Crystal; Space group; Method; Density of states within about 0.4 eV of the Fermi level [states/eV per atom]; Spin polarisation near the Fermi level [%]; Largest spin moment on one atom [μB]
Sc3CoCu2; Cmmm; MN15-L; 0.621; 2.68; 1.503